DFT results

[PBE+D3(BJ)] orthorhombic WZrTe4 [Pmn21]: mass per unit volume = 8.351 g/cm³, average distance from each atom to its closest neighbor = 2.777 Å, unit-cell parameter a = 3.505 Å, b-axis lattice constant = 6.770 Å, lattice constant c = 13.16 Å, average distance between Zr and its 8 nearest neighbours = 2.942 Å
[GGA-PBE] Ga4PAs3 [R3m], Sn substituting for Ga (site 4 of 4), under -0.5% of biaxial strain in the (0001) plane ({111} on the underlying cubic axes), 1 in 16: unit-cell parameter a = 4.001 Å, lattice constant c = 39.98 Å, mean dopant–neighbour distance over the 4 closest atoms = 2.601 Å, relative change in volume per atom = 1.383 %
[DFT-LDA] Mo4Se7S [R3m], sheet, 1 layer (remark: doubtful): E_vac − E_VBM = 5.77 eV
[GGA-PBE] Pt2GaSb [Pmn21], (100) surface, 3.8 Å film: D(E) averaged from about 0.2 eV below to about 0.2 eV above EF = 0.581 states/eV per atom
[GGA-PBEsol] B20 PtAl [P213], (110) surface, 6.9 Å film: surface energy γ = 1.98 J m-2
[GGA-PBEsol] Ta3NbO10 [Pm]: mass per unit volume = 6.837 g/cm³, average distance from each atom to its closest neighbor = 1.893 Å, unit-cell parameter a = 3.887 Å, b-axis lattice constant = 3.834 Å, lattice constant c = 12.97 Å, interaxial angle β in the conventional cell = 90.05 deg
[GGA-PBE] zirconium molybdate (ZrMo2O8), 2D sheet: unit-cell parameter a = 5.936 Å, thickness t measured between outermost atomic centres = 6.973 Å
[optB88-vdW] monoclinic ordered BiSbSe0.5S0.5Te2 [Cm], 2D sheet, N = 3 layers (remark: doubtful): E_vac − E_VBM = 6.02 eV
[DFT-LDA] rock-salt germanium carbide(001) slab, 19.5 Å thick layer: D(E) averaged from about 0.2 eV below to about 0.2 eV above EF = 0.392 states/eV per atom
[Stillinger-Weber (force field)] orthorhombic Cd2HgS3 [Cmc21]: ΔE_mix vs. P63mc CdS and P63mc HgS = 0.027 meV atom⁻¹
[GGA-PBEsol] PtNiGe2 [Pmc21], (010) surface, 17.9 Å film: surface energy γ = 1.91 J m-2
[GGA-PBEsol] tetragonal CdZn2Te3(100) slab [I-4m2], 4.4 Å thick layer: calculated E_gap = 2.05 eV
[GGA-PBEsol] orthorhombic LaMnSi2 [Cmcm]: calculated E_gap = 0.00 eV
[PBE+D3(BJ)] monoclinic Mg2Ge3O8(100) slab [C2/m], 9.7 Å thick layer (remark: doubtful: it includes the strain energy of another functional's geometry): surface energy γ = 1.25 J m-2
[GGA-PBE] MgTa2O6 [P42/mnm], (001) surface, 4.6 Å film: electron affinity = 5.80 eV
[GGA-PBEsol] tetragonal niobium disulfide (NbS2) [P42/mnm], (100) slab, 15.0 Å thick layer: WF = 5.50 eV